Computed values

When Ti2SiGe [Pmmm] is calculated with PBE, the DOS near EF (about ±0.2 eV) is 0.586 states/eV per atom and the ⟨vF⟩ is 3.824 10⁵ m/s. When BrF3 [Cmc21] is calculated with r²SCAN+D3(BJ), the electron effective mass m* is 1.46 m_e. We ran rSCAN on Sn2HgSeTe2 [P3m1] (remark: doubtful: it includes the strain energy of another functional's geometry) and found that its ΔEf is -0.2 eV/atom. When Co3PdGeSi3 [R3] (-3.6% uniaxial strain parallel to [0001]) is calculated with r2SCAN, the calculated VBM–CBM gap is 0.0 eV. When GeSi2O6 [C222] (+1.2% biaxial strain in the (100) plane) is calculated with PBEsol, the electron effective mass m* is 0.53 m_e. When InB3N4 [P-6m2] is calculated with r2SCAN, the electron effective mass m* is 0.26 m_e. When CaSi [F-43m] is calculated with MACE-MPA-0 (machine-learned potential), the total-energy difference E − E_Cmcm is 1241 meV per atom. When ZrMoS4 [P-6m2] (under biaxial strain of +3% in the (0001) plane) is calculated with vdW-DF2 (remark: doubtful), the DOS near EF (about ±0.2 eV) is 0.164 states/eV per atom. When CoWP [Pnma] (under biaxial strain of +1% in the (001) plane) is calculated with PBE, the strain energy per atom is 3.362 meV per atom and the average of the two in-plane principal stresses (tension taken as positive) is 4.347 GPa. We ran HSE06@PBE on Ga5AlP6 [Pm] (ε_biax = +3% in the (001) plane, all other strains zero) and found that its calculated min. direct gap is 2.124 eV. We ran PET-OMAD-S (machine-learned potential) on Ti2VCN2 [Imm2] and found that its bulk elastic modulus is 272 GPa. When Nb2TaGeO8 [Pmm2] (under 8 GPa pressure) is calculated with PBEsol, the maximum first-shell bond length around niobium is 2.199 Å and the change in cell volume is -5.559 %.